Crystal; System; Method; avg. d(Co–O_ligand) [Å]; Average Co–OH bond length [Å]; Average cobalt–water bond length [Å]; Number of solute–outer water hydrogen bonds with the solute as donor; Hydrogen-bond number N_HB (donor: outer waters, acceptor: solute)
aqueous [Co(NO3)(OH)(H2O)4]; "octahedral, quartet, ligand bound by 1 O; ligand, in any protonation state: nitrate"; B3LYP-D4/C-PCM with 12 explicit outer waters; 2.232; 2.011; 2.160; 7; 7